RPBE predicts that the (010) surface plane of Co2Ni3Al4 in C2/m, No. 12 has a H adsorption energy (RPBE) of -0.37 eV, an E_ads of CH3 (RPBE) of 0.97 eV and a RPBE-calculated ΔE_ads(H) − ΔE_ads(CH3) of -1.34 eV.
r2SCAN gives Gd2Cu2In in P4/mbm, No. 127 a theoretical energy gap of 0.00 eV.
PBE predicts that the (211) surface plane of PaOs in Pm-3m, No. 221 has an electron work function of 3.52 eV.
r2SCAN predicts that beta-LiErO2 has a heat of formation of -3.23 eV/atom.
PET-MAD (on structures that it relaxed, not DFT) gives the (101) surface plane of CoNiGe2 in Pmn21, No. 31 an Ea(H2(g) dissociative adsorption, MLIP//MLIP) of 0.03 eV and a ΔE‡(H2* dissociation, MLIP//MLIP) of 0.12 eV.
r2SCAN predicts that interstitial H in ThPtIn in P-62m has an Eb of one added H atom of 0.15 eV, an effective volume of one added hydrogen atom of 4.6 Å3 and a net cell magnetic moment change ΔM for one added H atom of 0.00 μB.
r2SCAN+rVV10 predicts that Na3MgSbS in P4/nmm, No. 129 has a total magnetic moment per atom of 0.00 μ_B/atom.
HSE06 predicts that M'-lutetium tantalate has a theoretical smallest direct gap of 6.12 eV.
r2SCAN+rVV10 predicts that PbPo(BO3)2 in R-3, No. 148 has a mass per unit volume of 6.70 g/cm³, an energy above the convex hull of competing phases of 45 meV per atom and a crystal binding energy relative to isolated atoms of 5.45 eV/atom.
r2SCAN gives ZrOsSi in P-62m, No. 189 a mass per unit volume of 10.76 g/cm³, a crystal binding energy relative to isolated atoms of 7.03 eV/atom and a D(EF) of 0.459 per eV per atom.
r2SCAN+rVV10 gives TlTaS3 in Pnma, No. 62 a mass per unit volume of 6.96 g/cm³, an energy above the convex hull of competing phases of -36 meV per atom and a crystal binding energy relative to isolated atoms of 4.94 eV/atom.
r2SCAN predicts that Ag3SBr in R-3c has a volume per atom of 22.6 A^3/atom.
r2SCAN gives the (111) surface plane of AlSi3C4 in P-43m, No. 215 an E_surf of 2.47 J/m².
r2SCAN gives the (101) surface plane of Pd8P in Pnma, No. 62 an E_surf of 1.48 J/m².
r2SCAN+rVV10 predicts that Zr3SnB in Pm-3m, No. 221 has a mass per unit volume of 6.76 g/cm³, a crystal binding energy relative to isolated atoms of 6.11 eV/atom and a D(EF) of 0.487 per eV per atom.
r2SCAN+rVV10 gives the (0001) surface of PbMgGe2Cl14 in P-31c a semilocal EA of 6.30 eV and a semilocal ionization energy of 8.38 eV.
HSE06+D3 gives Pb2Cu2Ge3O9 in P-1, No. 2 (ISPIN = 1) a volume per atom of 13.0 A^3/atom.
r2SCAN predicts that MgRhCu4 in Cmmm, No. 65 has a heat of formation of -0.11 eV/atom.
r2SCAN gives the (10-1) surface plane of Ra2Pd2CuTl in Cm, No. 8 an E_surf of 0.35 J/m².
r2SCAN predicts that the (001) surface plane of orthorhombic Ag3Sn (differently terminated) has an electron work function of 4.30 eV.
PBEsol predicts that HfO2: polar orthorhombic HfO2 with 1 F, 1 Si and 1 H added, and 1 Hf removed, in charge state +2, structure 12c627 has an energy referenced to the starting point of 0.96 eV.
HSE06 gives CdInBr3 in Pnma, No. 62 a heat of formation of -0.90 eV/atom.
RPBE gives the (10-12) surface plane of LaCuSn in P63/mmc, No. 194 a C adsorption energy (RPBE) of 2.34 eV.
r2SCAN+rVV10 predicts that Hg2Br2ClF in Cm, No. 8 has a conduction-band density of states effective mass of 0.47 m₀, a lightest principal electron mass of 0.36 m₀, a heaviest principal electron mass of 0.66 m₀, an interband spacing to the next-higher band at the electron band edge of 1.59 eV, a hole DOS mass of 3.59 m₀ and a lowest hole effective mass in any crystal direction of 1.31 m₀.